DFT results

compound  symmetry  functional  result
lithiotantite (LiTa3O8)  -  G0W0 with spin-orbit coupling  calculated band gap E_g 5.6 eV
Nb12InSn3(111) surface  Pmmm  DFT-r2SCAN  surface energy γ 2.0 J/m2
CuAu-ordered GaAlAs2  P-4m2  DD-r2SCANH with spin-orbit coupling  calculated band gap E_g 1.9 eV
TiZnAl2(111) surface  P4/mmm  RPBE  RPBE ΔE_ads(*O) -1.84 eV; adsorption energy of CO calculated with the RPBE functional -1.39 eV; RPBE adsorption energy of O relative to that of CO -0.45 eV